amorphous In-Ga-Zn oxide (In:Ga:Zn = 2:2:1), Ga atom (bonded to 4 O at 1.84 to 1.93 Å), defect-free, quenched sample 6 by r2SCAN with semicore states (remark: such values missed their lab check; a learned potential made the glass) → ⁷¹Ga quadrupolar coupling constant C_Q 13.2 MHz
W(110) (clean surface), reaction HfCl4 → HfCl3* + Cl* at a full inhibitor layer of bis(dimethylamino)dimethylsilane (bound by SiMe2(NMe2)2 → SiC4H12N* + C2H6N*; 1.3 per nm²), less one molecule per cell,, 1.48 nm² supercell, gas pressure 10 Pa by transition-state theory on rev-vdW-DF2//r2SCAN+rVV10 (remark: not checked against measurements; the product can fall back, so it assumes a further step that takes 1 s; with estimated vibrations) → log10 of the net rate per site in s⁻¹ at 150 °C, ignoring competing reactions -1.0, log10 of the net rate per site in s⁻¹ at 250 °C, ignoring competing reactions -0.8, log10 of the net rate per site in s⁻¹ at 350 °C, ignoring competing reactions -0.5
gaseous MoMe6, name: hexamethylmolybdenum by binary-encounter-Bethe (BEB) theory on Hartree-Fock orbitals with an ωB97M-V threshold (remark: not checked against measurements; Hartree-Fock's electronic state may differ from DFT's) → total electron ionization cross section at 70 eV 23.5 Å², total electron ionization cross section at 100 eV 22.8 Å², total electron ionization cross section at 200 eV 17.9 Å², total electron ionization cross section at 500 eV 10.4 Å², total electron ionization cross section at 1000 eV 6.30 Å²
Ni(CH2CHCH)/NiSi2(111) (Si-terminated) by rev-vdW-DF2 → shortest interfacial Ni–Si bond, adsorbate Ni to surface Si 2.19 Å, shortest Ni(adsorbate)–Ni(surface) bond length 2.50 Å, shortest interfacial C–Si bond, adsorbate C to surface Si 1.90 Å, longest Ni–C bond in the adsorbed species 2.08 Å, C-H bond length of the adsorbed species 1.10 Å, longest C-C bond length in the adsorbate 1.52 Å
gas-phase dissociative electron attachment e⁻ + InMe2I → InMeI⁻ + CH3 by PBE0-D3(BJ)//ωB97X-D3(BJ) (remark: not checked against measurements) → thermochemical threshold Eth(0 K) 0.38 eV
CH2OH/RuAl(100) (Al-terminated) by rev-vdW-DF2 → shortest interfacial C–Al bond, adsorbate C to surface Al 2.06 Å, shortest interfacial O–Al bond, adsorbate O to surface Al 1.97 Å, C-H bond length of the adsorbed species 1.10 Å, C-O bond length of the adsorbed species 1.52 Å, O-H bond length of the adsorbed species 0.97 Å
a-In-Ga-O (cation ratio In:Ga = 1:1), O atom (bonded to 3 In and 1 Ga at 1.91 to 2.25 Å), quenched structure 1, no defects by LAK on r2SCAN geometries (remark: such values missed their lab check; a learned potential made the glass) → ¹⁷O C_Q 2.89 MHz
glassy InGaZnO4, O atom (bonded to 3 In; 3.17 Å from the defect) at an O vacancy holding two H (charge +2; as one H on metal and a hydroxyl; the missing O was bonded to 2 In and 1 Ga; nearest metals Ga at 1.8 Å, In at 2.1 Å, In at 3.0 Å, Ga at 3.7 Å and Ga at 3.7 Å) by LAK on r2SCAN geometries (remark: such values missed their lab check; a learned potential made the glass; the sign means little, as η is near 1) → ¹⁷O C_Q -3.83 MHz
ionizing electron–CoCl(CO) collision in the gas phase that yields the CoCl cation, a neutral CO fragment and 2 free electrons by r2SCAN-D4//ωB97X-D3(BJ) (remark: not checked against measurements) → thermochemical threshold Eth(0 K) 11.03 eV
α-quartz silica, complex formed by F at an interstitial site and N at the O position, charge 0, atom: N with 1 F at 1.45 Å and 2 Si at 1.71 Å, part of the defect by DFT (r2SCAN) → net Bader charge on N in the ground state -1.21 e
silicon (Si), Ru at an interstitial site, charge +1, spin 1/2, about D2d symmetry, nucleus: Si with 4 Si at 2.35 to 2.36 Å, 4.53 Å from the atom with the most spin, mean of 4 alike by hybrid DFT (HSE06) (remark: the isotropic part lacks core polarization) → isotropic HFCC of ²⁹Si -18.9 MHz, A_dip(²⁹Si) (A∥ = A_iso + 2A_dip) -2.22 MHz
the (213) twin boundary in C11b MoSi2 by DFT (PBEsol) (remark: not checked against measurements) → σGB (grain boundary energy) 1.014 J m-2
a-Al2O3 slab with 7.2 surface OH per nm², reaction Mo(CO)6 → Mo(CO)5* + CO at a full inhibitor layer of isopropanol (bound by iPrOH + OH* → C3H7O* + H2O; 3.6 per nm²), 1.11 nm² supercell, gas pressure 10 Pa by transition-state theory on rev-vdW-DF2//r2SCAN+rVV10 (remark: not checked against measurements; a surface atom is drawn up, over an unknown barrier; from a constrained structure, not a true saddle; one patch of a glass that a learned potential made; the final products' energy is unknown; the slab has a lower form; with estimated vibrations) → log10 of the net rate per site in s⁻¹ at 150 °C, ignoring competing reactions -50.1, log10 of the net rate per site in s⁻¹ at 250 °C, ignoring competing reactions -40.6, log10 of the net rate per site in s⁻¹ at 350 °C, ignoring competing reactions -34.1
Gd-doped wurtzite AlN with Gd on 16.7% of cation sites, (0001)-oriented film at +3% epitaxial strain, biaxial, one Al40Gd8N48 special quasirandom structure, uniform switching through the hexagonal layered (h-BN-type) phase by HSE06 on r2SCAN+rVV10 geometries (remark: 4f levels left out) → theoretical Eg (at the transition state) 2.91 eV
bare Cu(111) slab, Si atom (bonded to 3 H and N) of intact adsorbed trisilylamine, coverage = 1.14/nm2 by r2SCAN ΔSCF on r2SCAN+rVV10 geometries (remark: its lab check passed, but had no case like this) → Si 2p3/2 core-level binding energy relative to EF (calibrated against one experimental peak) 101.14 eV
ZrN (Fm-3m), randomly placed Cl atoms on N sites, 12.0 per 100 lattice sites, or 24% of the N sites by DFT (PBEsol) → ρ 6.94 g/cm³, (V − V_perfect)/V_perfect at equal number of lattice sites (uncertainty ≥ 0.5 pp) 11.8 %
the aqueous cleavage of the Ge-O bond of GeCl3-OGeH3 (a cluster model of GeO2) by H2O2 (keeping its O-O bond), 3 further explicit waters, etchant at 1 mol/L, associative path by ωB97M-V/C-PCM//B3LYP-D4 (remark: this method missed its lab check) → G(reactant complex) − G(separated reactants) at 25 °C 33.4 kJ mol⁻¹, ΔG‡(TS1) vs. separated reactants (Ge–O formation, 25 °C) 48.3 kJ mol⁻¹, ΔG for forming the first intermediate, an adduct, from the separate reactants at 25 °C 31.8 kJ mol⁻¹, G(TS2) − G(separated reactants) for H transfer at 25 °C 51.4 kJ mol⁻¹, ΔG of the second intermediate vs. separated reactants (adduct, 25 °C) 48.2 kJ mol⁻¹, ΔG(separated reactants → H-transfer TS3) at 25 °C 55.9 kJ mol⁻¹
gas-phase reaction Ru(iPr-amd)2(CO)2 + NH3 → Ru(NH2)(iPr-amd)(CO)2 + HiPr-amd, iPr-amd: N,N'-diisopropylacetamidinato by transition-state theory on ωB97M-V//PBE0-D3(BJ) (remark: not checked against measurements; the saddle lies below the separated products; the barrier from the reactants' complex may be much higher) → log10 k_eff (s⁻¹) per molecule at 100 Pa co-reactant pressure and 200 °C -4.7, log10 k_eff (s⁻¹) per molecule at 100 Pa co-reactant pressure and 300 °C -2.0, log10 k_eff (s⁻¹) per molecule at 100 Pa co-reactant pressure and 400 °C -0.1
gaseous GaFI, name: fluoroiodogallium by CCSD(T)//ωB97X-D3(BJ) (remark: not checked against measurements; probably a little low, as the bonds to iodine come out too short) → EA_v 2.48 eV, anion vertical detachment energy 3.45 eV
Ru(0001) (clean surface), reaction Hf(OtBu)4 → C16H35HfO4* + H* (by C-H scission; Hf(OtBu)4 = tetrakis(tert-butoxo)hafnium) at a full inhibitor layer of trimethoxy(propyl)silane (bound by Si(nPr)(OMe)3 → SiC6H15O3* + ½ H2; 1.9 per nm²), 1.57 nm² supercell, gas pressure 10 Pa by transition-state theory on optB88-vdW//r2SCAN+rVV10 (remark: not checked against measurements; an unconfirmed saddle; assumes that the H is carried off; the inhibitors move aside, over an unknown barrier; with estimated vibrations) → log10 of the net rate per site in s⁻¹ at 150 °C, ignoring competing reactions -6.7, log10 of the net rate per site in s⁻¹ at 250 °C, ignoring competing reactions -6.5, log10 of the net rate per site in s⁻¹ at 350 °C, ignoring competing reactions -6.3
cadmium telluride (CdTe) (F-43m), [110] tensile deformation with full transverse and shear relaxation by DFT (r2SCAN) → true axial stress σt under 1% tensile strain 0.39 GPa, true axial stress σt under 2.5% tensile strain 0.96 GPa, true axial stress σt under 5% tensile strain 1.84 GPa, true axial stress σt under 7.5% tensile strain 2.61 GPa, true axial stress σt under 10% tensile strain 3.28 GPa, true axial stress σt under 12.5% tensile strain 3.85 GPa
Lu-doped wurtzite GaN with Lu on 16.7% of cation sites, (0001) film, -2% biaxial strain, one Ga40Lu8N48 SQS by r2SCAN+rVV10 (remark: not checked against measurements) → static dielectric constant perpendicular to c at fixed strain 9.68, static dielectric constant along c at fixed strain 11.11
atomic Cl adlayer on Si-terminated HfSi(210) (b < c < a), slab cell with a surface area of 1.07 nm² by RPBE//rev-vdW-DF2 (remark: not checked against measurements; at best metastable in rev-vdW-DF2; may be far too high, as forms that rebuild the surface were set aside) → average formation energy per adsorbate at a coverage of 13.1 nm⁻², relative to gas-phase Cl2 -0.85 eV
wurtzite GaN (P63mc), interstitial Co, charge +2, spin 3/2, about C3v symmetry, nucleus: Ga with 4 N at 1.94 to 1.98 Å, 3.82 Å from the atom with the most spin, mean of 3 alike by hybrid DFT (HSE06) → ⁶⁹Ga quadrupole coupling constant 9.10 MHz, nuclear quadrupole coupling asymmetry η 0.55, net spin within the atom's Voronoi cell 0.002 electrons, net p-electron spin within the atom's projector augmented-wave sphere 0.001 electrons
monoclinic ZrO2, space group P21/c, polar-phase (001) in-plane lattice, ε∥ = +3%, this phase in its lowest-energy epitaxial orientation by HSE06 on r2SCAN+rVV10 geometries (remark: not checked against measurements) → highest occupied state relative to that of the polar Pca2_1 film (anion alignment) 0.02 eV, CBM relative to the polar Pca21 film's CBM, anion-aligned -0.30 eV
silicon nitride wet-etch step in which water, aided by H3PO4, cleaves the Si-N bond of the model cluster SiF3-NHSiH3 in aqueous solution, 3 additional explicit water molecules, 1 M etchant, associative mechanism by r2SCAN-D4/SMD//B3LYP-D4 (remark: this method missed its lab check) → G(reactant complex) − G(separated reactants) at 25 °C 13.5 kJ mol⁻¹, ΔG for forming the first intermediate, an adduct, from the separate reactants at 25 °C 3.9 kJ mol⁻¹, Gibbs free energy of TS2 (2 H transfers) relative to the separated reactants at 25 °C 19.1 kJ mol⁻¹, ΔG of the second intermediate vs. separated reactants (adduct, 25 °C) -20.4 kJ mol⁻¹, Gibbs energy of the third activated complex (Si-O bond forming) minus the summed Gibbs energies of the individual reactants at 25 °C -0.1 kJ mol⁻¹, Gibbs free energy change for forming the third intermediate (adduct) from the isolated reactants at 25 °C -28.5 kJ mol⁻¹
the gas-phase reaction Al(CF3)Cl2 → AlCl2 + CF3 by a collision-limit estimate on ωB97M(2)//PBE0-D3(BJ) (remark: not checked against measurements) → maximum possible log10 k∞ at 200 °C, k∞ in s⁻¹ -16.9, maximum possible log10 k∞ at 300 °C, k∞ in s⁻¹ -10.8, maximum possible log10 k∞ at 400 °C, k∞ in s⁻¹ -6.5
interstitial H in amorphous In-Ga-Zn oxide (In:Ga:Zn = 5:1:6), charge +1, as a hydroxyl whose O is bonded to In at 2.14 Å, In at 2.20 Å, Zn at 2.47 Å, with the next O 1.73 Å from H by DFT (r2SCAN) (remark: a learned potential made the glass; this method's wavenumbers just missed their lab check) → harmonic wavenumber of the O–H stretching mode 3130 cm-1, d(O–H) 0.994 Å, net Bader charge of H 0.61 e
isolated slab with 6 metal-atom layers built from bulk P21/c HfO2 in the (-111) orientation, Mg-doped in the top cation layer, 1 Mg on Hf sites and 1 oxygen vacancy per 44 Å², unpassivated by r2SCAN on r2SCAN+rVV10 geometries (remark: not checked against measurements) → solution energy (taking up rock-salt MgO and giving off monoclinic HfO2) 0.277 eV per Mg, Δ(E_vac,near − E_vac,far) on doping (faces near to and far from the dopants) -0.30 eV
the gas-phase dissociation SbEt2 → SbEt + C2H5 by B2GP-PLYP-D3(BJ)//ωB97X-D3(BJ) (remark: not checked against measurements) → BDE at 0 K 2.06 eV
hydrogenated amorphous SiC with 42 atomic percent hydrogen (simulated as Si40C44H60), reaction Si-C + H2O → Si-OH + H-C of one molecule with one Si-C bond, one site picked for a low TS, d(Si–C) = 1.9 Å, CN(attacked Si) = 4 C, CN(leaving C) = 4 Si, ∠Si–C–Si = 86°, 121°, 122° to the bond by r2SCAN on r2SCAN+rVV10 geometries (remark: barely checked against measurements; the glass is a bond-switching model; probably about 0.2 eV too low, to judge by coupled cluster on molecules) → reaction barrier measured from the free molecule and the empty glass 1.30 eV, transition-state energy above the molecule's lowest state beside the bond 1.40 eV
electron-impact ion-pair formation from gas-phase SnCl3Br giving SnCl3⁺ and Br⁻ by r2SCAN-D4//ωB97X-D3(BJ) (remark: not checked against measurements) → thermochemical threshold Eth(0 K) 8.42 eV